Compound; Space group; Functional; Average interband dielectric loss factor ε″ over the 800–2500 nm band
tetragonal La₅BiS₄; #139; r2SCAN+rVV10; 8.5
monoclinic Ba₂Pt₆InSi; #12; r2SCAN; 26
tetragonal Ca₂ScRh₄As₃; #115; r2SCAN; 31
orthorhombic Ca₃Rh₄Sb₄; #71; r2SCAN; 23
Ag4ZnIn; P4/mmm; r2SCAN; 19
NbPt8; I4/mmm; r2SCAN; 54
Ti4NiIr; P4/mmm; r2SCAN; 39
orthorhombic Pa₂NiSi₃; #25; r2SCAN; 39
Ti2V4C3P3; C2/c; r2SCAN; 42
tetragonal YTiSn; #129; r2SCAN; 19
monoclinic Nb₂NiSe₂S₄; #12; r2SCAN+rVV10; 6.4
orthorhombic Pd₂IrTe₂; #72; r2SCAN; 29
trigonal Ta₃V₈Mo; #156; r2SCAN; 49
orthorhombic Sc₅Pt₄Si₆; #71; r2SCAN; 22
orthorhombic NiSi₂P₃; #44; r2SCAN; 11
tetragonal MnAu₆Ge; #139; r2SCAN; 43